[r2SCAN] NiS (P6₃/mmc, #194): formation energy = -0.47 eV per atom; vs measured: NiS (millerite, R3m): formation enthalpy -82 kJ/mol, or -0.425 eV/atom (298.15 K)